Task: estimate the DFT-r2SCAN result for a CsVCl6(010) slab [C2/m, No. 12] (13.8 Å thin film).
Answer: ionization potential (IP) 7.40 eV

Q: What does r2SCAN+SOC give for Ru2In3Pb [Fmmm, No. 69] (remark: doubtful: the cell and its end members may not have kept one structure)?
A: The ΔH_mix relative to RuIn2 (P4/mmm) and RuPb2 (P4/mmm) is 16.39 meV atom⁻¹.

Task: estimate the v2-sregTM result for a Nb2Co3Ge(10-10) slab [P63/mmc, No. 194] (12.6 Å thin film).
Answer: WF 4.36 eV

Task: estimate the DFT-PBEsol result for the (100) surface of ZnGeO3 [Pnma] (5.1 Å film).
Answer: ionization potential (IP) 6.45 eV

Task: estimate the r2SCAN+D3(BJ) result for the (11-20) surface of AlB2 [P6/mmm] (9.0 Å film).
Answer: WF 4.87 eV

Q: What does DFT-PBEsol give for HfZr2Ga2 [P4/mbm, No. 127]?
A: The mean atomic volume is 19.1 Å3/atom.

Task: estimate the PET-OMat-S (machine-learned potential) result for MgPb2S2Se [P3m1].
Answer: mean atomic volume 24.9 Å3/atom

Task: estimate the r2SCAN+SOC result for a Nb2WSi2(100) slab [P4/mbm, No. 127] (9.8 Å thin film).
Answer: DOS within ~0.2 eV of EF 0.508 states/eV per atom

Q: What does DFT-PBEsol give for the (10-10) surface of TiMoSi [P-62m] (17.8 Å film)?
A: The DOS within ~0.2 eV of EF is 0.822 states/eV per atom.

Q: What does DFT-PBEsol give for a neutral Ga vacancy in TiPt2Ga [Pmmn, No. 59] (supercell size: 32 atoms, reference: pure elements)?
A: The formation energy is 1.38 eV.

Q: What does DFT-HSE06 give for a Li dopant on a Co site in L21 Co2FeSi (1/16 substitution)?
A: The DOS within ~0.4 eV of EF is 0.132 states/eV per atom, the degree of spin polarisation around EF is 75.56 %, the net μ_spin per cell is 46 Bohr magnetons and the largest local spin magnetic moment μ_spin is 3.315 Bohr magnetons.

Q: What does DFT-PBEsol give for Pb substituting for Rh in RhBO3 [R-3c] (1 in 8)?
A: The energy of substitution is 0.77 eV.